Within GGA-PBEsol, Mg2BN2Br (space group C2/c, #15) (at 2 GPa) is found to have a static relative permittivity of 9.9.
RbLi2VO4 (space group I-42m, #121) was studied in GGA-PBEsol, where its static relative permittivity equals 10.6.
CsRb2At3 (space group P-3m1) was studied in r²SCAN, where its static relative permittivity equals 5.1.
NaTlCaS2 (space group C2/m, #12) was studied in GGA-PBEsol, where its static relative permittivity equals 16.1.
Within r²SCAN, Rb2CaCd2O4 (space group C2/m, #12) is found to have a static relative permittivity of 9.4.
Within GAM, Rb2Zn2OSeS (space group Cm, #8) is found to have a static relative permittivity of 12.1.
alpha-B (space group R-3m, #166) (+1.2% biaxial strain in the (0001) plane) was studied in GGA-PBEsol, where its static relative permittivity equals 9.6. Experiment gives unstrained B (β-B, R-3m) a static permittivity of 13 (at 0.5 MHz).
MgSc2SiO6 (space group R3, #146) was studied in r²SCAN, where its static relative permittivity equals 14.5.